Computed values

Compound  Space group  Case  Method  Result  observed
Ni3B(021) surface  Pnma  ISPIN = 1  DFT (r2SCAN)  surface energy 2.57 J/m²  -
Ca3Ni2In3  P-62m  -  DFT (r2SCAN)  density 5.09 g/cm³; energy above competing phases 145 meV/atom; cohesive energy 3.14 eV/atom; states at Fermi level 0.76 per eV per atom  -
Ta2Pd3Se8  Pbam  -  hybrid DFT (HSE06)  theoretical least direct gap 1.21 eV; theoretical band gap with spin-orbit coupling 1.14 eV  -
Hf2Sb2H(20-1) surface  C2/m  -  BEEF-vdW, on RPBE's structures  adsorption energy of O by BEEF-vdW -1.66 eV  -
Cu8Ti15SiO40  P1  -  DFT (r2SCAN)  volume 10.4 Å³ per atom  -
Cu2SiTe3  Cc  -  hybrid DFT (HSE06)  theoretical band gap 0.87 eV  -
CaY6Te8  Fm-3m  -  r2SCAN+rVV10  density 5.74 g/cm³; energy above competing phases 24 meV/atom; cohesive energy 4.88 eV/atom; states at Fermi level 0.32 per eV per atom  -
orthorhombic LaFeO3  -  ion: H, by: interstitial, directions: 3  a learned potential (on structures that it relaxed and DFT didn't)  migration barrier for interstitial H in all three directions, by a learned potential 0.50 eV  -
Sr2InTaO6(110) surface  I4/m  -  DFT (r2SCAN)  surface energy 1.25 J/m²  -
SrPdCu  Imma  -  DFT (r2SCAN)  energy of formation -0.36 eV per atom  -
RbC4O3N2H4Cl  P21/c  -  hybrid DFT (HSE06)  theoretical least direct gap 4.87 eV  -
diamond-cubic Ge(100) surface  Fd-3m  -  r2SCAN+rVV10  ionization potential 4.86 eV  Ge (Fd-3m): ionisation energy = 4.9 eV (sum of gap and electron affinity)
Bi2CoFeO6  P4mm  -  hybrid DFT (HSE06)  theoretical least direct gap 3.12 eV  -
Ba4Hf3O10  I4/mmm  -  r2SCAN+rVV10  net moment 0.00 μB per atom  -
Ti3P-type Ta3Ge(110) surface  -  -  RPBE  adsorption energy of H by RPBE -0.77 eV; adsorption energy of N by RPBE -1.53 eV; adsorption energy of H less that of N by RPBE 0.76 eV  -
Ti6MnRu5  Immm  -  DFT (r2SCAN)  volume 14.2 Å³ per atom  -